Calculated properties

compound, symmetry, case, theory, remark, formation enthalpy [eV per atom]
BaCaBiF, P4/nmm, -, r2SCAN, -, -2.2
K2InSbI6, R3, -, HSE06, -, -1.0
Mg3Al2Se6, R3, -, PBEsol, -, -1.0
Zn2SnTe3, "P-3m1, no. 164", -, r2SCAN, -, -0.2
Ru4NiCu3Al8, "Amm2, no. 38", -, PET-OMat-S (machine-learned potential), -, -0.5
Mn3Al2Ge, "Cmmm, no. 65", -, PBEsol, -, -0.2
AgTlGeF6, "F-43m, no. 216", -, LDA, -, -2.1
Mn3CrCoGe3, P6322, -, MACE-MPA-0 (machine-learned potential), -, -0.1
HgCd3S3Te, R3m, -, PET-OMat-S (machine-learned potential), -, -0.5
NaAuTe2, "C2/m, no. 12", -, HSE06, doubtful: it includes the strain energy of another functional's geometry, -0.5
Pt3Al5, "Cmmm, no. 65", -, HSE06, doubtful: it includes the strain energy of another functional's geometry, -0.9
HfZrTiSiO8, "I-4, no. 82", -, PBEsol, -, -3.2
TaNbC2, C2/m, -, PBEsol, -, -0.7
NbCoCu4, "F-43m, no. 216", -, PBEsol, -, 0.1
TaW7, "Cmmm, no. 65", -, AM05, doubtful: it includes the strain energy of another functional's geometry, 0.0
Mn2ZnGa, I4/mmm, -, PET-OMat-S (machine-learned potential), -, 0.0
Hf2ZnNi3Al2, "P3m1, no. 156", -, optPBE-vdW, doubtful: it includes the strain energy of another functional's geometry, -0.5
ZrPdAgTl, "F-43m, no. 216", -, OFR2, -, -0.3
Ta2GaC, "R-3m, no. 166", -, PBEsol, -, -0.5
CaPbCu4O6, Pmm2, -, GAM, doubtful: it includes the strain energy of another functional's geometry, -0.8
Hf3S2Te4, P3m1, -, HSE06, doubtful: it includes the strain energy of another functional's geometry, -1.2
ZrSc5AlAs2, Amm2, -, PBEsol, -, -0.7
RuNi4Al5, "P4/mmm, no. 123", -, LAK, doubtful: it includes the strain energy of another functional's geometry, -0.6
BaYGe2, "Cmcm, no. 63", -, HSE06, doubtful: it includes the strain energy of another functional's geometry, -0.7
TiIrCo4, "F-43m, no. 216", -, MS-B86bl, doubtful: it includes the strain energy of another functional's geometry, -0.3
LaZr, Pm-3m, -, r2SCAN, -, 0.3
Pb3CdSe4, "I4/mmm, no. 139", -, PET-OMAD-S (machine-learned potential), -, -0.5
SnSi2C3, "P3m1, no. 156", -, PET-MAD-S 1.6 (machine-learned potential), doubtful: it includes the strain energy of another functional's geometry, 0.6
In3PAs2, P-3m1, -, PBEsol, -, 0.0
TiWAs, P-62m, -, HSE06, doubtful: it includes the strain energy of another functional's geometry, -0.5
RuTeCl, "P-1, no. 2", "P-1 ordering, 54% unlike pairs", PET-MAD-S 1.6 (machine-learned potential), doubtful: it includes the strain energy of another functional's geometry, -0.4
Fe3Cu, "Cmcm, no. 63", -, BEEF-vdW, doubtful: it includes the strain energy of another functional's geometry, 0.2